With r2SCAN, we obtain for Cu3As [P63/mmc] a ΔHf of 0.1 eV per atom. Measurements on Cu3As (phase not stated) find a formation enthalpy of -11.715 kJ/mol (298.15 K).

Calculations on a (11-2) slab of Ba2Te7O16 [C2] with r2SCAN (remark: may be polar) yield a surface formation energy of 0.5 J m⁻².

Calculations on InGaTe2 [I4/mcm] with HSE06+D3 yield an atomic volume of 28 Å3/atom.

Calculations on Au2SbAsTe2 [Cc] with r²SCAN+rVV10 yield a magnetic moment of 0.0 μ_B/atom.

With r2SCAN, we obtain for Co2Zn [I4/mmm] a mass per unit volume of 8.66 g/cm^3, a decomposition energy ΔEd (compound minus competing phases) of 58 meV/atom, a cohesion energy of 3.60 eV per atom and a total density of states (TDOS) at EF of 0.79 per eV per atom.

With r2SCAN, we obtain for a (10-11) slab of NiAs-type PtSb a work function Φ of 4.8 eV.

With r²SCAN, for the best-conducting or the mean polarisation, we obtain for MgZr2S4 [Fd-3m] a lowest plasmon resonance energy (max-conductivity or avg. polarization) of 1.65 eV.

Calculations on Cu3AsS3 [R3c] (temperature: 600, bands: hse06, carriers: electrons, doping: 19) with strained cells' levels (r²SCAN, without spin-orbit coupling) yield an electron DP constant of 1.2 eV.

Calculations on GaVO3 [P-1] (temperature: 300) with Boltzmann equation in PET-OMat, on a structure that the potential relaxed and DFT didn't yield a mean relative phonon linewidth at 300 K (BTE, machine-learning potential) of 1.06 %, a proportion of lattice thermal conductivity due to interband phonon tunnelling at 300 K (Boltzmann transport, machine-learned interatomic potential) of 1.29 %, a 4ph share of the total scattering rate of heat-carrying phonons at 300 K (phonon BTE with an ML potential) of 4.6 % and a Λ50 at 300 K (phonon BTE, MLIP) of 47.1 nm.

Calculations on AgCrOF4 [P4/n] with HSE06 yield a calculated minimum direct energy gap of 3.44 eV.

With r²SCAN+rVV10, we obtain for LiBiSe2 [I41/amd] a modulus of elasticity in shear of 32 GPa and an E of 79 GPa.

With r²SCANh, of the electrons alone, at long wavelengths, we obtain for Cs3Hf3Ge3SbO16 [R3m] a birefringence of 0.009 and a refractive index of 1.585.

Calculations on a (110) slab of magnesium germanium nitride [I-42d] with r²SCAN+rVV10 yield a surface formation energy of 2.1 J m⁻².

Calculations on a (401) slab of AgSn2SbTe2Se2 [Cmmm] with r²SCAN+rVV10 yield a surface formation energy of 0.4 J m⁻².

With HSE06, we obtain for CsInWO4Br2 [C2/m] a ΔHf of -1.9 eV per atom.

With time-dependent r²SCAN, we obtain for strontium subnitride [R-3m] a position of the main maximum of −Im(1/ε) in TD-DFT of 11.0 eV.

Calculations on Ni2(SeO3)ClF [P212121] with r2SCAN yield an incompressibility of 74 GPa.

With r²SCAN+U, we obtain for BaSr3Mn4O12 [P-6m2] an atomic volume of 12 Å3/atom.

Calculations on CuZn2 [Cmcm] with r²SCAN+rVV10 yield a ΔHf of -0.1 eV per atom. In the lab, CuZn2 (phase not stated) shows a formation enthalpy of -10.4 kcal/mol (298 K).

Calculations on a (0001) slab of Pt5Te6 [P-31c] with r²SCAN+D4 yield a work function Φ of 4.7 eV.

Calculations on Ni3PtAl4 [P4/mmm] with r2SCAN yield a ΔHf of -0.7 eV per atom.

With r2SCAN, we obtain for ThCr2Si2-type BaRu2As2 [I4/mmm] a mass per unit volume of 7.51 g/cm^3, a decomposition energy ΔEd (compound minus competing phases) of -162 meV/atom and a total density of states (TDOS) at EF of 0.34 per eV per atom.

With r2SCAN, we obtain for Cs4BaP [P4/nmm] an atomic volume of 80 Å3/atom.

Calculations on GeBrCl2 [P4/mmm] with r²SCAN+rVV10 yield a current spin polarization P (majority minus minority) of 0.00 %, an RMS Fermi velocity vF,rms of 8.23 10⁵ m/s, a lowest plasma frequency ωp along any direction of 3.24 eV, a product of bulk resistivity and electron mean free path of 33.2 10⁻¹⁶ Ω m², a ρλ along the best axis of 25.6 10⁻¹⁶ Ω m² and a ρλ along the worst axis of 38.9 10⁻¹⁶ Ω m².